First-principles data

When the molybdenum(III) impurity in Cs2LiInCl6 at a pressure of 3 gigapascals is calculated with embedded-cluster CASCI(3,5) on r2SCAN orbitals, the ²E energy is 1.239 eV, the Stokes shift of the ⁴T_2 emission is 0.552 eV and the energy of the emitted photon is 1.239 eV. When Cs2NaInF6:Cr³⁺ at 2 GPa is calculated with embedded-cluster CASCI(3,5) on r2SCAN orbitals, the ²E energy is 1.958 eV, the Stokes shift of the ⁴T_2 emission is 0.362 eV and the energy of the emitted photon is 1.362 eV. We ran our DFT code and PySCF (periodic CASCI) on Rb2NaAlF6:Cr³⁺ at 1 GPa and found that its ²E energy is 1.951 eV, its position of the ⁴T_2g absorption band is 1.883 eV and its energy of the emitted photon is 1.495 eV. We ran our DFT code and PySCF (periodic CASCI) on the chromium(III) impurity in Rb2NaGaF6 at a pressure of 4 gigapascals and found that its ²E energy is 1.948 eV, its position of the ⁴T_2g absorption band is 1.907 eV, its Stokes shift of the ⁴T_2 emission is 0.381 eV and its energy of the emitted photon is 1.526 eV.